At the r2SCAN+rVV10 level, the etch step (*Ge)3GeCl + HF(g) → (*Ge)2GeClF + *GeH (HF breaking the Ge-Ge back bond) on Ge(111), with one Cl on each top Ge atom (1.25 nm² cell) shows a length of the new Ge-F bond in the product of 1.76 Å and a length of the new Ge-H bond in the product of 1.55 Å.